DFT results

formula & case & functional & remark & m$_{Hirshfeld}$(V) [μ_B] & total magnetic moment [μ_B] \\
\hline
V/1T-HfS$_{2}$ monolayer with one upper-face S monovacancy (one V atom, no substrate) & where it lands from above & r²SCAN+rVV10 & the spin state depends on the k-mesh & 2.66 & 1 \\